We ran r2SCAN on MnAu3Zn (P21/m) and found that its zz component of the Mn electric-field-gradient tensor in its principal axis system is 0.44 ×10²¹ V/m². We ran r2SCAN with spin–orbit coupling on As1 Pt1 V6 (Pm-3) and found that its orbital magnetic moment of vanadium with spins along c is -0.005 μ_B. When monoclinic CuO is calculated with HSE06, the calculated bandgap is 2.61 eV. When Bi2Se3 monolayer in contact with WSi2 (110) is calculated with r2SCAN+rVV10 (remark: the sheet didn't stay whole), the vacuum level shift on adding the 2D layer is 0.387 eV. We ran DD-RSH-CAM on V_Se in Ag1 Cu1 Ga2 Se2 Te2 (C2) and found that its (2+/0) defect level above the top of the valence band is 0.22 eV, its (2+/0) defect level below the bottom of the conduction band is 1.31 eV, its (0/-) defect level above the top of the valence band is 1.23 eV, its (0/-) defect level below the bottom of the conduction band is 0.30 eV, its (-/2-) defect level above the top of the valence band is 1.42 eV and its (-/2-) defect level below the bottom of the conduction band is 0.12 eV. When Ca5 F2 N4 Ta1 (Amm2) is calculated with r2SCAN, the hole effective mass along c is 1.1 m_e, the effective hole mass parallel to b is 2.5 m_e and the hole eff. mass (a direction) is 6.1 m_e. We ran r2SCAN with spin–orbit coupling on Zr2CuGe4 (Cmcm) (remark: The undoped crystal's own electrons and holes change the coefficient by 10 μV/K or more up to 10²¹ per cm³ at 300 K, up to 10²¹ at 600 K and up to 10²¹ at 900 K, and the second set's often at heavier doping and lower temperature too. Those values hang on the overlap, and on giving electrons and holes the same relaxation time) and found that its Seebeck coefficient at zero doping and 600 K with 1/τ(E) ∝ DOS(E) is -20 μV K⁻¹ and its Seebeck coefficient at zero doping and 900 K with 1/τ(E) ∝ DOS(E) is -23 μV K⁻¹. When free holes in N5 Na1 Ta3 (Cmcm) is calculated with HSE06 with spin–orbit coupling, the Seebeck coefficient (1e+18 cm⁻³ doping, 300 K) is 4 μV K⁻¹ and the Seebeck coefficient (1e+19 cm⁻³ doping, 300 K) is 4 μV K⁻¹. We ran r2SCAN+rVV10 on the 197Au Mössbauer spectrum of CsAuSe2 (P4/mbm) and found that its quadrupolar splitting for Au is 2.23 mm/s, its zz component of the Au electric-field-gradient tensor in its principal axis system is 20.2 ×10²¹ V/m² and its ηQ(Au) is 0.49. We ran r2SCAN with HSE06 band edges on H_i in Ba2 Ga1 Nb1 O6 (Fm-3m) and found that its (+/0) defect level below the bottom of the conduction band is 0.78 eV. When Fe1 O4 Os1 (I4_1md) is calculated with r2SCAN+U, the largest gap in the phonon spectrum is 24 1/cm. When Ge2 Ir1 Sc2 (C2/m) is calculated with r2SCAN, the zz component of the Ir electric-field-gradient tensor in its principal axis system is 21.8 ×10²¹ V/m², the ηQ(Ir) is 0.31, the absolute value of eQV_zz/h at the iridium nucleus is 430 MHz and the position of the highest-frequency peak in the iridium NQR spectrum is 218 MHz.